Hf2CN(100) slab [I41/amd, No. 141] by r²SCAN => work function 2.57 eV
L21 ScNi2Al(110) slab, nonmagnetic calculation by r²SCAN => work function 3.95 eV
Ir4Zn intermetallic [I4/m, No. 87], (231) facet by r²SCAN => work function 5.00 eV
Hf2Zr4AgHg intermetallic [Pmmm, No. 47], (121) facet by r2SCAN+rVV10 => work function 3.75 eV
Ti2Ir3Al intermetallic [P-3m1, No. 164], (01-12) facet by r²SCAN => work function 4.66 eV
Ta3Re2 intermetallic [I4/mmm, No. 139], (107) facet by r²SCAN => work function 4.47 eV
hcp copper(10-11) slab by r²SCAN => work function 4.61 eV [observed: Cu (Fm-3m): work function = 4.5 eV (approximate)]
Cs4Au3 [R-3m], (01-15) surface by r2SCAN+rVV10 => work function 1.84 eV
NiIr3 intermetallic [P63/mmc, No. 194], (30-31) facet by r²SCAN => work function 5.29 eV
Zr9C6As4(100) slab [C2/m, No. 12] by r²SCAN => work function 4.22 eV
TiAl2 intermetallic [C2/m, No. 12], (40-1) facet by PBEsol => work function 4.41 eV
platinum scandium oxide PtScO2 [R-3m, No. 166], (01-12) facet by r²SCAN => work function 4.48 eV